Computed values

| compound | system | method | remark | result |
|---|---|---|---|---|
| gaseous HfF2Cl | name: chlorodifluorohafnium | PBE0-D3(BJ)//ωB97X-D3(BJ) | not checked against measurements | ionization energy without geometry relaxation 8.32 eV; adiabatic ionisation potential (AIP) 7.95 eV; electron affinity at the fixed neutral geometry 1.17 eV; AEA 1.17 eV; first VDE of the corresponding monoanion 1.29 eV |
| gaseous Ti(O)H | name: hydridooxotitanium | ωB97M-V//ωB97X-D3(BJ) | not checked against measurements; unsure, as CCSD(T) disagrees | ionization energy without geometry relaxation 8.22 eV |
| gaseous ZnFI | name: fluoroiodozinc | ωB97M-V//ωB97X-D3(BJ) | - | ionization energy without geometry relaxation 10.19 eV |
| gaseous Ru(iPrCp) | name: (isopropylcyclopentadienyl)ruthenium | PBE0-D3(BJ)//ωB97X-D3(BJ) | - | ionization energy without geometry relaxation 5.54 eV |
| gaseous CdS | name: cadmium monosulfide | CCSD(T)//ωB97X-D3(BJ) | not checked against measurements | ionization energy without geometry relaxation 8.37 eV; adiabatic ionisation potential (AIP) 8.31 eV; electron affinity at the fixed neutral geometry 2.24 eV; AEA 2.30 eV; first VDE of the corresponding monoanion 2.32 eV |
| gaseous Ir(NH2)2 | name: diamidoiridium | PBE0-D3(BJ)//ωB97X-D3(BJ) | not checked against measurements | ionization energy without geometry relaxation 8.01 eV; electron affinity at the fixed neutral geometry 0.98 eV; AEA 1.07 eV; first VDE of the corresponding monoanion 1.03 eV |
| gaseous MnO3Cl | name: chlorotrioxomanganese | PBE0-D3(BJ)//ωB97X-D3(BJ) | not checked against measurements; the double hybrid and the other functionals disagree | ionization energy without geometry relaxation 12.03 eV; adiabatic ionization energy (rearranged cation) 10.59 eV; electron affinity at the fixed neutral geometry 3.64 eV; AEA 3.94 eV |
| gaseous CaO | name: calcium monoxide | ωB97M-V//ωB97X-D3(BJ) | not checked against measurements | ionization energy without geometry relaxation 6.74 eV; adiabatic ionisation potential (AIP) 6.52 eV; electron affinity at the fixed neutral geometry 0.73 eV; AEA 0.81 eV; first VDE of the corresponding monoanion 0.84 eV |
| gaseous MoClI | name: chloroiodomolybdenum | r2SCAN-D4//ωB97X-D3(BJ) | not checked against measurements | ionization energy without geometry relaxation 8.27 eV; adiabatic ionisation potential (AIP) 8.24 eV; AEA 2.57 eV |
| gaseous TiCp(OMe)2 | name: (cyclopentadienyl)dimethoxotitanium | ωB97M-V//ωB97X-D3(BJ) | not checked against measurements | ionization energy without geometry relaxation 6.70 eV; adiabatic ionisation potential (AIP) 6.51 eV |
| gaseous TiF4(NH3) | name: amminetetrafluorotitanium | B2GP-PLYP-D3(BJ)//ωB97X-D3(BJ) | not checked against measurements | ionization energy without geometry relaxation 12.79 eV; adiabatic ionization energy (cation is a weakly bound complex of fragments) 10.28 eV; electron affinity at the fixed neutral geometry 0.12 eV; AEA 1.09 eV; first VDE of the corresponding monoanion 1.97 eV |
| gaseous Mo(CO)2(NO) | name: dicarbonyl(nitrosyl)molybdenum | B2GP-PLYP-D3(BJ)//ωB97X-D3(BJ) | not checked against measurements; the double hybrid and the other functionals disagree; spin-contaminated | ionization energy without geometry relaxation 6.37 eV; AEA 2.53 eV; first VDE of the corresponding monoanion 2.97 eV |